When a P atom (bonded to 2 Si and 2 Ti of the surface) of reacted PCl3 (split into P (on Si and Ti) and 3 × Cl (on Ti)) on bare TiSi₂ (001) substrate (C54 phase) (coverage 0.64 per nm²) is calculated with r2SCAN+rVV10 (remark: the thin slab distorts; the surface is metastable, as it has a lower form; other products may be lower), the P–Si bond length to the surface is 2.22 angstrom, the shortest P–Ti bond length to the surface is 2.63 angstrom, the longest adsorbate–surface P–Ti bond is 2.88 angstrom and the perpendicular height above the outermost heavy atom of the adsorbate-free substrate is 1.5 angstrom.